Within SOGGA, the (001) surface of Sc5TiIn6 in Immm (13.3 Å film) is found to have a work function of 3.8 eV. Within r2SCAN+D3(BJ)-ATM, the (1 0 0) tetragonal Ag3Cu surface in P4/nmm, No. 129 (8.5 Å thin film) is found to have a work function of 4.2 eV. the (1 1 0) tetragonal ordered Hf1.5Ti0.5Pd surface in P4mm, No. 99 (4.6 Å thin film) was studied in DFT-HSE06, where its work function equals 4.1 eV. the (1 0 0) tetragonal ZrNb2N surface in P4/nmm, No. 129 (4.9 Å thin film) was studied in r2SCAN+SOC, where its work function equals 3.4 eV. Within OFR2, the (1 1 0) tetragonal LaPtAuGa2 surface in P4/nmm, No. 129 (6.6 Å thin film) is found to have a work function of 3.7 eV. Within rev-vdW-DF2, the (100) surface of Rh2In2Sn in P4/mbm (3.5 Å film) is found to have a work function of 4.3 eV. Within vdW-DF-C09, the (11-20) hexagonal TiCuAl surface in P-6m2, No. 187 (10.5 Å thin film) is found to have a work function of 4.2 eV. The (101) surface of Pd4Si in P4/nbm (9.1 Å film) was studied in HISS, where its work function equals 4.8 eV. the (1 1 0) monoclinic AgInSn3 surface in C2/m, No. 12 (12.7 Å thin film) was studied in DFT-r2SCAN, where its work function equals 4.2 eV. the (0 1 0) orthorhombic TiMo surface in Pmmn, No. 59 (11.0 Å thin film) was studied in WC, where its work function equals 2.9 eV. the (0 1 0) orthorhombic Ba2AuCu surface in Amm2, No. 38 (6.8 Å thin film) was studied in DFT-PBEsol, where its work function equals 2.9 eV. the (10-11) α-boron surface (12.0 Å thin film) was studied in SOGGA, where its work function equals 4.7 eV. When B (phase not stated) is measured, the work function is 4.5 eV (photoelectric). Within DFT-HSE06, the (10-11) trigonal RuIr2Si2 surface in P-3m1, No. 164 (11.4 Å thin film) is found to have a work function of 5.0 eV. Within DFT-r2SCAN, the (0 0 1) facet of cubic Fe (iron) in Fm-3m, No. 225 (6.8 Å thin film) is found to have a work function of 5.0 eV. Experiment gives Fe (bcc, Im-3m) a work function of 4.68 eV (single crystal, (001) face). Within DFT-HSE06, the (0 1 0) orthorhombic HfCo6Zn5 surface in Cmmm, No. 65 (6.1 Å thin film) (remark: doubtful: the cells may be in different spin or electronic states, so their differences needn't come from the stated change) is found to have a work function of 4.5 eV. the (10-10) trigonal Rh2Pd7 surface in P-31m, No. 162 (16.3 Å thin film) was studied in DFT-r2SCAN, where its work function equals 4.7 eV. the (11-20) rhombohedral Cu3Al4 surface in R3m, No. 160 (5.5 Å thin film) was studied in DFT-PBEsol (remark: doubtful: the cells may differ in a second way, such as a distortion that only some of them made, so their differences needn't come from the stated change), where its work function equals 4.3 eV. Within LDA+U, a slab cut parallel to the (10-10) plane of ordered Ba0.5Sr0.5 (slab thickness of about 11 Å) is found to have a work function of 2.6 eV. Within HISS, the (0001) rhombohedral PdNi2Sn4 surface in R-3m, No. 166 (8.9 Å thin film) is found to have a work function of 3.9 eV. the (11-20) rhombohedral MgLaPt4Al2 surface in R-3m, No. 166 (6.4 Å thin film) was studied in DFT-r2SCAN, where its work function equals 4.0 eV. Within AM05, the (11-20) rhombohedral PdNiCu2 surface in R-3m, No. 166 (6.5 Å thin film) is found to have a work function of 4.3 eV. Within HSE12s, the (1 0 0) tetragonal ScZrTi2P2 surface in I4mm, No. 107 (7.3 Å thin film) is found to have a work function of 3.6 eV. A slab cut parallel to the (10-10) plane of Pd4Cu3Ga2 (roughly 7 angstroms thick, using the ordered phase's crystallographic axes, outermost copper atoms replaced by manganese) was studied in DFT-PBEsol, where its work function equals 4.4 eV. the (1 1 1) cubic Cs2BiF6 surface in Fm-3m, No. 225 (5.4 Å thin film) was studied in DFT (LDA), where its work function equals 5.8 eV.